Computed values

According to PBEsol, a (110) film of FePt (about 11 Å thick ({100} on the underlying cubic axes), with Ni for the outermost Fe) has a vacuum work function of 5.16 eV.
According to PBEsol, Se-site As (next to 3 Zn) in a sheet of Bi2ZnSe4 (6.25% As) has a vacuum work function of 5.43 eV.
At the vdW-DF level, a two-dimensional structure of TiSSe (P3m1, trigonal) (2 layers) shows a vacuum work function of 5.59 eV.
At the LDA level, the (10-10) facet of Mo2W (P-3m1, trigonal) (3.8 Å film) shows a vacuum work function of 4.38 eV.